Calculated properties

Experimentally, SrHfO3 (Pnma) has a static permittivity of 31 (ceramic, at 1 MHz). r2SCAN meta-GGA gives SrHfO3 (Cmcm) a low-frequency dielectric constant of 35.9.
r2SCAN meta-GGA gives Mg$_4$Zn$_2$S$_3$Se$_3$ (P3m1) a second-order elastic constant C$_{13}$ of 38.93 GPa, a second-order elastic constant C$_{33}$ of 101.4 GPa, a second-order elastic constant C$_{44}$ of 17.94 GPa, a Poisson's ratio from the Hill-averaged bulk and shear moduli of 0.336, an aggregate compressional wave velocity V$_P$ of 5.124 km s⁻¹ and a S-wave velocity of the polycrystalline material of 2.544 km s⁻¹.